- SnGe3O8 in Cmmm, -3% uniaxial strain along [001]: r2SCAN+D3(BJ) volume 10 Å³/atom
- Mg2CdZnO4 in P4/mmm, +3% biaxial strain in the (001) plane, other dimensions held: LDA total energy per atom referenced to zero strain 20.30 meV atom⁻¹, half-trace of the in-plane stress tensor (compression negative) 9.955 GPa
- BeHgZn2Te4 in I-42m: PBE volume 30 Å³/atom
- tetragonal Ta2Si in I4/mcm: LAK (remark: doubtful: it includes the strain energy of another functional's geometry) formation energy -0.6 eV per atom [experiment: formation enthalpy = -29.3 kcal/mol (298 K)]